DFT results

HSE06 predicts that Al on Ga's site near the interface of amorphous Al2O3 on amorphous InGaZnO4 (0.4 Å into the amorphous InGaZnO4 from interface 1, at a site bonded to 4 O) (remark: one site in one model; shallow levels aren't counted) has a stable charge across the gap of amorphous InGaZnO4 of 0.00 e.